Simulation summary

MoPd2 in I4/mmm was studied in SevenNet-l3i5 (machine-learned potential), where its G_Hill equals 50.07 GPa, its aggregate Young's modulus Y (VRH) equals 137.4 GPa, its single-crystal elastic constant C11 equals 298.2 GPa, its single-crystal elastic constant C12 equals 97.99 GPa, its single-crystal elastic constant C13 equals 148.0 GPa and its single-crystal elastic constant C33 equals 233.3 GPa. Within PET-OMat-S (machine-learned potential), PdNi3 in P6_3/mmc is found to have a G_Hill of 60.01 GPa, an aggregate Young's modulus Y (VRH) of 162.6 GPa, a single-crystal elastic constant C11 of 282.1 GPa, a single-crystal elastic constant C12 of 150.8 GPa, a single-crystal elastic constant C13 of 126.0 GPa and a single-crystal elastic constant C33 of 311.5 GPa.